{"formula": "V_O near the a-Al₂O₃/a-InGaZn₄O₇ interface", "case": "in the amorphous InGaZn₄O₇, 0.2 Å away from interface 2", "xc": "TASK", "remark": "one site in one model; a metastable level in HSE06; the glass itself may hold the carrier; the same calculation in HSE06 missed its lab check", "transition level above valence band of amorphous InGaZn4O7 (+1/0) [eV]": 1.66}